DFT results

We ran DFT-PBEsol on D019 WCo3 [P63/mmc] (no spin) and found that its density of electronic states g(E) within roughly 0.2 eV on either side of the Fermi level is 1.010 states/eV per atom and its ΔE vs. the FM-initialized calculation is 3.39 meV per Co atom.
We ran DFT (r2SCAN) on NbPd6Cu [Cmmm] (P4/mmm order) and found that its density of electronic states g(E) within roughly 0.4 eV on either side of the Fermi level is 0.721 states/eV per atom.
When PbZrSn2O7 [P2_1/m] is calculated with r2SCAN+rVV10, the calculated lowest direct bandgap is 3.129 eV.
When Ca2VRh3 [R-3m] is calculated with DFT (r2SCAN), the density of electronic states g(E) within roughly 0.4 eV on either side of the Fermi level is 0.700 states/eV per atom.